Computed values

DFT (LDA) gives a (001)-oriented film of MgZr (about 10 Å thick ({100} on the underlying cubic axes), with Ag for the outermost Mg) (remark: doubtful) an average DOS within approximately ±0.2 eV of the Fermi level of 0.440 states/eV per atom.

WC predicts that the (001) surface of In2BiTe (No. 63) (15.3 Å film) has an average DOS within approximately ±0.2 eV of the Fermi level of 0.292 states/eV per atom.

HISS+SOC predicts that a (11-20)-oriented film of BaSrPtSi (about 11 Å thick (on the ordered crystal's own axes), with K for the outermost Ba) has an average DOS within approximately ±0.2 eV of the Fermi level of 0.520 states/eV per atom.

DFT (LDA) predicts that the (11-20) surface of Fe3Co2Ni2 (No. 160) (6.2 Å film) has an average DOS within approximately ±0.2 eV of the Fermi level of 1.161 states/eV per atom, a spin polarization near the Fermi level of -74.12 % and a maximum spin magnetic moment on a single atom of 3.045 μ_B.

DFT-r2SCAN predicts that the (101) surface of Pt4GaSn (P4/mmm) (3.4 Å film) has an average DOS within approximately ±0.2 eV of the Fermi level of 0.336 states/eV per atom.

DFT-HSE06 predicts that the (100) surface of SrRh2SiAs (No. 107) (8.2 Å film) has an average DOS within approximately ±0.2 eV of the Fermi level of 0.398 states/eV per atom.

DFT (LDA) gives the (11-20) surface of Ti2SnN (No. 160) (7.7 Å film) an average DOS within approximately ±0.2 eV of the Fermi level of 0.664 states/eV per atom.

DFT-r2SCAN predicts that the (11-20) surface of BaCaIrGa (No. 160) (6.5 Å film) has an average DOS within approximately ±0.2 eV of the Fermi level of 0.750 states/eV per atom.

DFT-PBEsol gives a (010)-oriented film of Sc6SiSe5 (about 12 Å thick ({110} on the underlying cubic axes), with Fe for the outermost Sc) an average DOS within approximately ±0.2 eV of the Fermi level of 0.446 states/eV per atom, a spin polarization near the Fermi level of -65.21 % and a maximum spin magnetic moment on a single atom of 2.698 μ_B.

GAM gives the (11-20) surface of Ba4IrCuZn2 (No. 187) (6.6 Å film) an average DOS within approximately ±0.2 eV of the Fermi level of 0.841 states/eV per atom.

DFT-r2SCAN predicts that the (001) surface of NbCuTe2 (No. 11) (13.8 Å film) has an average DOS within approximately ±0.2 eV of the Fermi level of 0.285 states/eV per atom.

r2SCAN+SOC gives a (0001)-oriented film of MnIr2Al4 (about 13 Å thick (on the ordered crystal's own axes)) an average DOS within approximately ±0.2 eV of the Fermi level of 0.392 states/eV per atom, a maximum spin magnetic moment on a single atom of 3.466 μ_B and a magnitude of the largest atomic orbital magnetic moment of 0.035 μ_B.

DFT-r2SCAN predicts that the (010) surface of Zr5In (No. 65) (20.4 Å film) has an average DOS within approximately ±0.2 eV of the Fermi level of 1.300 states/eV per atom.

DFT-r2SCAN gives the (010) surface of CrCo5 (No. 38) (6.1 Å film) (remark: doubtful) an average DOS within approximately ±0.2 eV of the Fermi level of 0.870 states/eV per atom, a spin polarization near the Fermi level of -44.26 % and a maximum spin magnetic moment on a single atom of 2.421 μ_B.

DFT (LDA) gives the (100) surface of ScNb2Si2 (No. 127) (17.1 Å film) an average DOS within approximately ±0.2 eV of the Fermi level of 0.726 states/eV per atom.

DFT-r2SCAN gives a (100)-oriented film of BaPt4Si4 (about 13 Å thick (on the ordered crystal's own axes), with Ir for the outermost Pt) (remark: doubtful) an average DOS within approximately ±0.2 eV of the Fermi level of 0.310 states/eV per atom.